Compound	System	Theory	Remark	tr(ε∞)/3
polar orthorhombic (Pca21) HfO2 with Y on 12.5% of the cation sites and Nb on 12.5% of the cation sites	stress-free, one quasi-random Hf24Y4Nb4O64 cell	HSE06	not checked against measurements	4.52
Sb-doped monoclinic Hf0.5Zr0.5O2 (P21/c) with Sb on 6.25% of cation sites and charge-compensating vacancies on 1.56% of O sites	stress-free, one quasi-random Hf15Zr15Sb2O63 cell	PBEsol	not checked against measurements	5.29
6.25 cat.% La + 6.25 cat.% Y co-doped tetragonal ZrO2 (P42/nmc) with compensating O vacancies on 3.12% of O sites	stress-free, one quasi-random Zr28La2Y2O62 cell	r2SCAN+rVV10	not checked against measurements	4.98
tetragonal (P42/nmc) phase of Hf0.5Zr0.5O2 doped with Mg on 3.12% of cation sites, with 1.56% of the O sites vacant for charge compensation	clamped to the polar phase's (001) plane at +1% biaxial strain, in its own lowest orientation, one quasi-random Zr16Hf15MgO63 cell	LDA	not checked against measurements; the tetragonal cell is distorted, and is tetragonal only on average	5.25
tetragonal (P42/nmc) ZrO2 doped with 12.5 at.% Te (cation basis)	stress-free, one quasi-random Zr28Te4O64 cell	r2SCAN	not checked against measurements; the tetragonal cell is distorted, and is tetragonal only on average; the cell is held, and may deform if free	5.20
W-doped monoclinic Hf0.5Zr0.5O2 (P21/c) with 6.25% of cation sites doped and charge-compensating cation vacancies on 3.12% of cation sites	stress-free, one quasi-random Zr15Hf14W2O64 cell	r2SCAN	not checked against measurements	4.80
tetragonal (P42/nmc) ZrO2 with Mn on 9.38% of the cation sites and compensating vacancies on 4.69% of the O sites	stress-free, one quasi-random Zr29Mn3O61 cell	PBEsol	not checked against measurements; an electronic state is unsure	5.62
tetragonal (P42/nmc) ZrO2 with Gd on 3.12% of the cation sites, Sc on 3.12% of the cation sites and compensating vacancies on 1.56% of the O sites	stress-free, one quasi-random Zr30GdScO63 cell	PBEsol	not checked against measurements	5.52
monoclinic (P21/c) HfO2 with La on 6.25% of the cation sites and Ta on 6.25% of the cation sites	stress-free, one quasi-random Hf28La2Ta2O64 cell	LDA	not checked against measurements	5.06
Nd-doped monoclinic Hf0.5Zr0.5O2 (P21/c) with Nd on 18.8% of cation sites and charge-compensating vacancies on 4.69% of O sites	stress-free, one quasi-random Hf13Zr13Nd6O61 cell	PBEsol	not checked against measurements; a more distorted form of the stress-free monoclinic phase is lower	4.96
tetragonal (P42/nmc) Hf0.5Zr0.5O2 co-doped with 6.25 at.% Al and 6.25 at.% Ta (cation basis)	stress-free, one quasi-random Hf14Zr14Al2Ta2O64 cell	PBEsol	not checked against measurements; the tetragonal cell is distorted, and is tetragonal only on average	5.19
tetragonal (P42/nmc) HfO2 co-doped with 9.38 at.% Sc and 9.38 at.% P (cation basis)	stress-free, one quasi-random Hf26Sc3P3O64 cell	r2SCAN	not checked against measurements; the tetragonal cell is distorted, and is tetragonal only on average; the cell is held, and may deform if free	4.50
Sc,F-codoped monoclinic Hf0.5Zr0.5O2 (P21/c) with Sc on 6.25% of cation sites and F on 3.12% of anion sites	stress-free, one quasi-random Hf15Zr15Sc2O62F2 cell	r2SCAN+rVV10	not checked against measurements	4.66
orthorhombic Pca2_1 Hf0.5Zr0.5O2 with Gd and Ce on 6.25% and 3.12% of the cation sites and compensating V_O on 1.56% of the O sites	stress-free, one quasi-random Zr15Hf14Gd2CeO63 cell	LDA	not checked against measurements	5.36
tetragonal (P42/nmc) HfO2 doped with 6.25 at.% Ce (cation basis)	stress-free, one quasi-random Hf30Ce2O64 cell	LDA	not checked against measurements	5.41
polar o-Hf0.5Zr0.5O2 with 6.25% of the cations replaced by Ga and 1.56% of the O sites left vacant as compensation	stress-free, one quasi-random Hf15Zr15Ga2O63 cell	HSE06	not checked against measurements	4.49
tetragonal (P42/nmc) phase of Hf0.5Zr0.5O2 doped with Al on 6.25% of cation sites, with 1.56% of the O sites vacant for charge compensation	clamped to the polar phase's (111) plane at 0% biaxial strain, in its own lowest orientation, one quasi-random Hf15Zr15Al2O63 cell	r2SCAN+rVV10	not checked against measurements; the tetragonal cell is distorted, and is tetragonal only on average	4.79
polar o-ZrO2 co-doped on the cation sublattice with La (3.12%) and Nb (3.12%)	stress-free, one quasi-random Zr30LaNbO64 cell	r2SCAN+rVV10	not checked against measurements	5.09
tetragonal (P42/nmc) Hf0.5Zr0.5O2 with La on 12.5% of the cation sites and compensating vacancies on 3.12% of the O sites	clamped to the polar phase's (111) plane at 0% biaxial strain, in its own lowest orientation, one quasi-random Hf14Zr14La4O62 cell	LDA	not checked against measurements; the tetragonal cell is distorted, and is tetragonal only on average	5.27
monoclinic (P21/c) ZrO2 with Al on 6.25% of the cation sites and Ta on 6.25% of the cation sites	stress-free, one quasi-random Zr28Al2Ta2O64 cell	PBEsol	not checked against measurements	5.27
Pb-doped monoclinic Hf0.5Zr0.5O2 (P21/c) with Pb on 3.12% of cation sites and charge-compensating vacancies on 1.56% of O sites	stress-free, one quasi-random Zr16Hf15PbO63 cell	PBEsol	not checked against measurements	5.23
polar orthorhombic (Pca21) HfO2 with Er on 18.8% of the cation sites and compensating vacancies on 4.69% of the O sites	stress-free, one quasi-random Hf26Er6O61 cell	r2SCAN+rVV10	not checked against measurements; the polar phase is strongly distorted	4.56
Cr-doped monoclinic HfO2 (P21/c) with Cr on 6.25% of cation sites and charge-compensating vacancies on 1.56% of O sites	stress-free, one quasi-random Hf30Cr2O63 cell	r2SCAN+rVV10	not checked against measurements	4.60
tetragonal (P42/nmc) Hf0.5Zr0.5O2 co-doped with 3.12 at.% Sc and 3.12 at.% P (cation basis)	stress-free, one quasi-random Hf15Zr15ScPO64 cell	r2SCAN+rVV10	not checked against measurements	4.86
germanium-alloyed ZrO2 in the tetragonal P42/nmc structure with the solute occupying 12.5% of cation positions and filling one by one the adjacent cation layers stacked along the a axis of the polar cell	stress-free, Zr28Ge4O64 cell	PBEsol	not checked against measurements; the tetragonal cell is distorted, and is tetragonal only on average	5.46
Sn-doped polar orthorhombic HfO2 (Pca2₁) with Sn on 18.8% of cation sites	stress-free, one quasi-random Hf26Sn6O64 cell	r2SCAN	not checked against measurements	4.65
Fe-doped monoclinic ZrO2 (P21/c) with Fe on 12.5% of cation sites and charge-compensating vacancies on 3.12% of O sites	stress-free, one quasi-random Zr28Fe4O62 cell	LDA	not checked against measurements; the gap is narrow, which makes responses unsure	5.65
monoclinic (P21/c) ZrO2 with C on 6.25% of the cation sites	stress-free, one quasi-random Zr30C2O64 cell	LDA	not checked against measurements	5.10
tetragonal (P42/nmc) phase of ZrO2 doped with Be on 9.38% of cation sites, with 4.69% of the O sites vacant for charge compensation	stress-free, one quasi-random Zr29Be3O61 cell	r2SCAN+rVV10	not checked against measurements; the tetragonal cell is distorted, and is tetragonal only on average	4.80
tetragonal (P42/nmc) ZrO2 with Ga on 12.5% of the cation sites and compensating vacancies on 3.12% of the O sites	clamped to the polar phase's (001) plane at -2% biaxial strain, in its own lowest orientation, one quasi-random Zr28Ga4O62 cell	LDA	not checked against measurements; the tetragonal cell is distorted, and is tetragonal only on average	5.38
polar orthorhombic (Pca21) Hf0.5Zr0.5O2 with Y on 6.25% of the cation sites, Gd on 6.25% of the cation sites and compensating vacancies on 3.12% of the O sites	stress-free, one quasi-random Hf14Zr14Y2Gd2O62 cell	LDA	not checked against measurements	5.16
polar o-Hf0.5Zr0.5O2 with 3.12% of the cations replaced by Mg and 1.56% of the O sites left vacant as compensation	stress-free, one quasi-random Zr16Hf15MgO63 cell	r2SCAN	not checked against measurements	4.80